Calculated properties

hexagonal Cu2Ti [#191]
functional: hybrid DFT (HSE06)
B0: 137 GPa

monoclinic InTlCs2Te2 [#6], 1 + 1 superlattice
functional: AM05
mean electronic dielectric constant ε∞: 6.971
n∞ (orientational average): 2.640

YNi4Sn [Cmmm]
functional: DFT-PBEsol
remark: without LO-TO splitting
top zone-centre optical mode: 319 cm-1

trigonal SnGe9Si2 [#156]
functional: HSE03
calculated band gap Eg: 0.00 eV